Computed values

monoclinic TlAsOF4 (P2_1/c) | r2SCAN | energy above hull: 0.0 meV/atom | cohesive energy: 3.70 eV/atom | density: 5.65 g/cm³ | formation energy with spin-orbit coupling: -2.054 eV/atom